First-principles data

r²SCAN+D3(BJ) gives InGaSe<sub>3</sub> [Cmc2<sub>1</sub>] an electron effective mass of 0.15 m_e.
PBEsol gives Sr<sub>4</sub>O<sub>2</sub>TeSe [Amm2] an electron effective mass of 0.29 m_e.
TASK gives HfCdCu<sub>2</sub>S<sub>4</sub> [Fmm2] an electron effective mass of 0.70 m_e.
LDA gives a nanosheet of Ga<sub>3</sub>In<sub>5</sub>Te<sub>4</sub>Se<sub>4</sub> [Cm] (2 ML) an electron effective mass of 0.28 m_e.
r²SCAN predicts that Al<sub>2</sub>Ga<sub>2</sub>Ba<sub>2</sub>Se<sub>7</sub>S [Cm] has an electron effective mass of 0.34 m_e.
r²SCAN predicts that ScNaAs<sub>2</sub>O<sub>7</sub> [C2] has an electron effective mass of 0.55 m_e.
r²SCAN+SOC gives AuSr<sub>2</sub>N [R-3m] an electron effective mass of 0.23 m_e.
r²SCAN+D3(BJ) gives a nanosheet of InSb<sub>3</sub>S<sub>6</sub> [P2<sub>1</sub>/m] (1L) an electron effective mass of 0.40 m_e.
rev-vdW-DF2 predicts that Ge<sub>6</sub>TeS<sub>5</sub> [Cm] (remark: doubtful) has an electron effective mass of 0.36 m_e.
r²SCAN+D3(BJ)-ATM gives InGaAl2O6 [C2/c] an electron effective mass of 0.35 m_e.
PBEsol predicts that Ba<sub>2</sub>As<sub>3</sub>P<sub>3</sub> [Cm] (remark: doubtful: the gap is so narrow that the bands may be inverted) has an electron effective mass of 0.32 m_e.
TM gives TlPbCsCl<sub>6</sub> [P312] an electron effective mass of 1.71 m_e.
r²SCAN predicts that Os<sub>2</sub>RuP<sub>12</sub> [P-1] has an electron effective mass of 0.50 m_e.
GLLB-SC predicts that MgHgTeSe [Pm] has an electron effective mass of 0.12 m_e.
PBEsol gives ZnBeGe<sub>2</sub>As<sub>4</sub> [C2] (remark: doubtful) an electron effective mass of 0.22 m_e.
r²SCAN gives AlBSb<sub>2</sub> [I-42d] an electron effective mass of 0.20 m_e.
rev-vdW-DF2 predicts that a nanosheet of Sn<sub>3</sub>TiS<sub>8</sub> [P2/m] (1L) has an electron effective mass of 0.42 m_e.
PBEsol predicts that Sn<sub>2</sub>MnMg<sub>3</sub>Br<sub>18</sub> [P-1] (remark: doubtful: it relaxed to a cell whose proportions differ from the given one's by over 8%) has an electron effective mass of 2.12 m_e.
HSE06 gives Ta2SbO7F [Cmmm] an electron effective mass of 0.33 m_e.
r²SCAN predicts that Ga<sub>3</sub>SiCP<sub>3</sub> [Pm] has an electron effective mass of 0.24 m_e.
LDA predicts that AlGaMgSe<sub>2</sub>Te<sub>2</sub> [C2] (remark: doubtful) has an electron effective mass of 0.25 m_e.
r²SCAN predicts that CdLiCsTe<sub>2</sub> [I-4m2] has an electron effective mass of 0.21 m_e.
PBEsol gives NaLi2AgIn2Ga2S8 [C2] an electron effective mass of 0.23 m_e.
PBEsol gives Sn<sub>2</sub>CaRb<sub>2</sub>Se<sub>4</sub> [C2/m] an electron effective mass of 0.29 m_e.